When Li₂CdSiSe₄ (I4̄, tetragonal) is calculated with PET-OMat-S (machine-learned potential), the lowest ω_opt(Γ) (< 0 if imaginary) is 59.96 cm^-1.

When HfS (I4₁md, tetragonal) (-3% biaxial strain parallel to (001)) is calculated with MACE-MPA-0+D3(BJ) (machine-learned potential), the lowest ω_opt(Γ) (< 0 if imaginary) is 101.9 cm^-1.

When GdIr₂Ga₂ (I4/mmm, tetragonal) (+2% [001] uniaxial strain, lateral dimensions fixed) is calculated with r²SCAN, the lowest ω_opt(Γ) (< 0 if imaginary) is 69.15 cm^-1.

We ran PET-OMAD-S (machine-learned potential) on ZrMoW₄ (F4̄3m, cubic) and found that its lowest ω_opt(Γ) (< 0 if imaginary) is 121.2 cm^-1.

We ran r²SCAN on Al₆P₅As (C222, orthorhombic) (+1.6% [010] uniaxial strain) and found that its lowest ω_opt(Γ) (< 0 if imaginary) is 121.9 cm^-1, its average lattice thermal conductivity at 300 K is 50.31 W/(m·K) and its κl,avg (300 K, no isotope scattering) is 50.31 W/(m·K).

We ran GGA-PBEsol on Pt2CoAl3 (P4/mmm) (+1.5% uniaxial strain along [110], other dimensions held) and found that its lowest ω_opt(Γ) (< 0 if imaginary) is 47.35 cm^-1.

We ran rVV10 on CO (P213) (remark: doubtful) and found that its lowest ω_opt(Γ) (< 0 if imaginary) is 28.48 cm^-1.

We ran MACE-MPA-0 (machine-learned potential) on OsCu₅ (Cmmm, orthorhombic) (fixed OsPt₅ cell) and found that its lowest ω_opt(Γ) (< 0 if imaginary) is 76.53 cm^-1.

We ran r²SCAN on Ba₄Mg₂BiAsSb₂ (Pm, monoclinic) and found that its lowest ω_opt(Γ) (< 0 if imaginary) is 41.83 cm^-1.

When KInO₂ (P6₃/mmc, hexagonal) ((112̄0) plane strained biaxially by +2%, remaining dimensions unchanged) is calculated with LDA, the lowest ω_opt(Γ) (< 0 if imaginary) is 52.91 cm^-1.

When wurtzite BeS (-1% biaxial strain parallel to (0001)) is calculated with r²SCAN, the lowest ω_opt(Γ) (< 0 if imaginary) is 165.5 cm^-1, the average lattice thermal conductivity at 300 K is 138.4 W/(m·K), the lattice contribution to the thermal conductivity normal to the c axis at 300 K is 141.9 W/(m·K), the phonon thermal conductivity along the c-axis at 300 K is 131.5 W/(m·K) and the κl,avg (300 K, no isotope scattering) is 149.1 W/(m·K).

We ran PET-OMAD-S (machine-learned potential) on ordered YIn₀.₅Al₀.₅ (Amm2, orthorhombic) and found that its lowest ω_opt(Γ) (< 0 if imaginary) is 95.47 cm^-1.